First-principles data

With r2SCAN meta-GGA, we obtain for In₄BiSb₃ [P4̄3m] (+2.4% uniaxial strain along [001]) a volume of 36.3 Å³ per atom.
Calculations on Cs₂CaCd₂Te₄ [C2/m] with GW (G0W0@r²SCAN) yield a calculated smallest direct gap of 2.816 eV.